{"formula": "Hf2ZrS3Te3", "sg": "#156", "xc": "AM05+SOC", "DOS near EF (about ±0.2 eV) [states/eV per atom]": 0.320}
{"formula": "AuInSn2", "sg": "P4mm", "xc": "PBEsol", "DOS near EF (about ±0.2 eV) [states/eV per atom]": 0.440, "average Fermi velocity [10⁵ m/s]": 8.957, "G_VRH [GPa]": 4.69, "polycrystalline Young's modulus (Hill) [GPa]": 13.74, "elastic stiffness constant C11 [GPa]": 77.99, "elastic stiffness constant C12 [GPa]": 60.04}
{"formula": "BaZnSi3", "sg": "I4mm", "xc": "r2SCAN+SOC", "DOS near EF (about ±0.2 eV) [states/eV per atom]": 0.296}
{"formula": "BaAl", "sg": "#63", "xc": "HSE06", "DOS near EF (about ±0.2 eV) [states/eV per atom]": 0.896, "average Fermi velocity [10⁵ m/s]": 3.535}
{"formula": "Mg4YSc3Ir2", "sg": "#38", "xc": "PBEsol", "DOS near EF (about ±0.2 eV) [states/eV per atom]": 0.523}
{"formula": "ZrAg2In4", "sg": "#123", "xc": "WC", "DOS near EF (about ±0.2 eV) [states/eV per atom]": 0.323}
{"formula": "Zr5Ru3", "sg": "P4/mmm", "case": "-0.75% uniaxial strain along [110]", "xc": "HSE06", "DOS near EF (about ±0.2 eV) [states/eV per atom]": 0.526, "strain energy [meV per atom]": 0.543, "uniaxial stress (tension positive) [GPa]": -1.353}
{"formula": "HfV2N", "sg": "#129", "xc": "AM05", "DOS near EF (about ±0.2 eV) [states/eV per atom]": 0.861}
{"formula": "NbO-type MoN", "xc": "LDA", "DOS near EF (about ±0.2 eV) [states/eV per atom]": 0.379}
{"formula": "Ta3Mo2", "sg": "#139", "xc": "HLE17", "DOS near EF (about ±0.2 eV) [states/eV per atom]": 0.784}
{"formula": "Sc2Ni2Si", "sg": "Immm", "xc": "r2SCAN", "DOS near EF (about ±0.2 eV) [states/eV per atom]": 0.732}
{"formula": "MgV2Ga4", "sg": "#139", "xc": "r2SCAN", "DOS near EF (about ±0.2 eV) [states/eV per atom]": 0.432}
{"formula": "LuRuIn5", "sg": "P4/mmm", "case": "on the lattice of LaRuIn5", "xc": "r2SCAN", "DOS near EF (about ±0.2 eV) [states/eV per atom]": 0.413}
{"formula": "BaSr2Ga", "sg": "P4/mmm", "xc": "r2SCAN", "DOS near EF (about ±0.2 eV) [states/eV per atom]": 1.175, "average Fermi velocity [10⁵ m/s]": 2.902, "polarization-averaged intraband plasma energy [eV]": 3.164, "Drude ħω_p (ab-plane component) [eV]": 3.265, "c-axis Drude plasma frequency [eV]": 2.950, "direction-averaged resistivity scaling figure of merit (ρ0λ) [10⁻¹⁶ Ω m²]": 19.51}
{"formula": "Sn2Si2CGe3", "sg": "#38", "case": "-4.5% uniaxial strain parallel to [001]", "xc": "r2SCAN", "remark": "doubtful: the k-mesh, or the interpolation on it, may be too coarse", "DOS near EF (about ±0.2 eV) [states/eV per atom]": 0.133}
{"formula": "PtCu", "sg": "P4/nmm", "case": "on the lattice of PtAu", "xc": "PBEsol", "DOS near EF (about ±0.2 eV) [states/eV per atom]": 0.949, "average Fermi velocity [10⁵ m/s]": 3.776, "polarization-averaged intraband plasma energy [eV]": 5.867, "Drude ħω_p (ab-plane component) [eV]": 6.558, "direction-averaged resistivity scaling figure of merit (ρ0λ) [10⁻¹⁶ Ω m²]": 8.563, "ρ0λ within the basal plane [10⁻¹⁶ Ω m²]": 7.006}
{"formula": "Pd4AuCuSn2", "sg": "#38", "xc": "WC", "DOS near EF (about ±0.2 eV) [states/eV per atom]": 0.454}
{"formula": "LaPdGeN", "sg": "P4/nmm", "xc": "PBEsol", "DOS near EF (about ±0.2 eV) [states/eV per atom]": 0.383, "G_VRH [GPa]": 51.09, "polycrystalline Young's modulus (Hill) [GPa]": 135.8, "elastic stiffness constant C11 [GPa]": 156.6, "elastic stiffness constant C12 [GPa]": 112.3, "elastic stiffness constant C13 [GPa]": 104.3}
{"formula": "cubic Pt3Al", "case": "+0.8% (110) biaxial strain", "xc": "LDA", "DOS near EF (about ±0.2 eV) [states/eV per atom]": 0.661, "average Fermi velocity [10⁵ m/s]": 3.946, "strain energy [meV per atom]": 2.688, "average in-plane stress (tensile positive) [GPa]": 3.801}
{"formula": "InP", "sg": "#87", "case": "at p = 2 GPa", "xc": "HSE06", "remark": "doubtful", "DOS near EF (about ±0.2 eV) [states/eV per atom]": 0.386}
{"formula": "W2RuNi", "sg": "#139", "case": "at the lattice parameters of W2RuPt", "xc": "r2SCAN", "DOS near EF (about ±0.2 eV) [states/eV per atom]": 0.487, "average Fermi velocity [10⁵ m/s]": 6.138, "largest on-site spin moment [Bohr magnetons]": 0.000, "polarization-averaged intraband plasma energy [eV]": 5.940, "Drude ħω_p (ab-plane component) [eV]": 6.214, "c-axis Drude plasma frequency [eV]": 5.350}
{"formula": "MoNi", "sg": "#129", "case": "at the lattice parameters of TaNi", "xc": "r2SCAN", "DOS near EF (about ±0.2 eV) [states/eV per atom]": 1.385, "average Fermi velocity [10⁵ m/s]": 2.098}
{"formula": "CuAuAgIn", "sg": "#119", "case": "at the lattice parameters of PdAuAgIn", "xc": "LDA", "DOS near EF (about ±0.2 eV) [states/eV per atom]": 0.298, "average Fermi velocity [10⁵ m/s]": 12.37}
{"formula": "La2Al3C", "sg": "#44", "xc": "optB88-vdW", "DOS near EF (about ±0.2 eV) [states/eV per atom]": 0.534}